Formula	Space group	System	Theory	Distance from carbon to the furthest atom in its first coordination sphere [Å]	Change in cell volume [%]
C18H10Cl2N2O4	P21/c	at 6 GPa	r2SCAN+D3(BJ)	1.517	-16.53
C4H4FN3O	P21/c, no. 14	at 2 GPa	HSE06+D3	1.415	-9.120